Computed values

According to HSE, C10H14O4Pt [P-1] (at 1.5 GPa) has an electron effective mass m* of 2.20 mₑ.
At the vdW-DF-cx level, RbBrF2 [R-3m] shows an electron effective mass m* of 1.23 mₑ.
According to HSE, K4In4As3P [No. 1] (remark: doubtful) has an electron effective mass m* of 0.20 mₑ.
At the LDA level, PoSe2 [C2/m] shows an electron effective mass m* of 0.14 mₑ.
According to EV93, CaMgGe2P4 [I-4] has an electron effective mass m* of 0.26 mₑ.
According to GGA-PBEsol, Ta4Ir5Bi5 [No. 82] (lattice fixed to that of Ta4Ir5Sb5) has an electron effective mass m* of 0.65 mₑ.
According to rMGGAC, NaGeBiTe3 [No. 156] (+2% [0001] uniaxial strain, lateral dimensions fixed) has an electron effective mass m* of 0.27 mₑ.
According to LDA, Cu2GaAlO4 [No. 164] (+0.8% (0001) biaxial strain) has an electron effective mass m* of 0.55 mₑ.
According to r²SCAN+rVV10, Sn3Cl2Br4 [P-3m1] has an electron effective mass m* of 0.51 mₑ.
According to r²SCAN, Na2AlGaSSe3 [No. 1] (lattice fixed to that of Cu2AlGaSSe3) (remark: doubtful) has an electron effective mass m* of 0.66 mₑ.
At the SCAN level, 3R-silver aluminium oxide (uniaxially strained by +1.5% along [11-20]) shows an electron effective mass m* of 0.52 mₑ.
According to LAK, YAgSe2 [No. 166] has an electron effective mass m* of 0.81 mₑ.